Compound & Case & Theory & Remark & Result \\
\hline
a-InGaZnO (In:Ga:Zn = 3:1:1) & O atom (bonded to 3 In at 2.06 to 2.13 Å), sample 5, generated by quenching, no defect introduced & r2SCAN with semicore states & such values missed their lab check; a learned potential made the glass & ¹⁷O quadrupolar coupling constant C_Q 2.65 MHz \\
amorphous Ga-Zn oxide (Ga:Zn = 5:1) & O atom (neighbours Ga at 1.82 Å (which has 4 O), Ga at 1.89 Å (5 O), Ga at 1.94 Å (5 O); 3.33 Å from the defect) at interstitial H (charge -1; as H on metal; nearest metals Zn at 1.7 Å, Ga at 1.7 Å, Ga at 2.6 Å, Ga at 2.6 Å and Ga at 3.3 Å) & r²SCAN & such values missed their lab check; a learned potential made the glass; usually not the lowest form at this charge & ¹⁷O quadrupolar coupling constant C_Q 4.53 MHz; quadrupolar asymmetry parameter ηQ 0.45 \\
a-InGaZnO (In:Ga:Zn = 4:1:1) & O atom (bonded to 2 In, 1 Ga and 1 Zn at 1.92 to 2.25 Å), sample 7, generated by quenching, no defect introduced & LAK on r2SCAN geometries & such values missed their lab check; a learned potential made the glass & ¹⁷O quadrupolar coupling constant C_Q -2.28 MHz \\
a-InGaZnO (In:Ga:Zn = 5:1:6) & O atom (bonded to 1 In and 3 Zn; 2.74 Å from the defect) at an O vacancy with one H 3.3 Å away (charge -1; as H on metal; the missing O was bonded to 2 In and 2 Zn; the metals nearest to the vacant site are In at 1.6 Å, Zn at 1.8 Å, Zn at 2.0 Å, Zn at 2.3 Å and Zn at 3.6 Å) & LAK on r2SCAN geometries & such values missed their lab check; a learned potential made the glass; it may ionize in a larger cell; metals trap two of the electrons, and in HSE06 such forms are almost never as stable as charge +1 & ¹⁷O quadrupolar coupling constant C_Q -4.45 MHz \\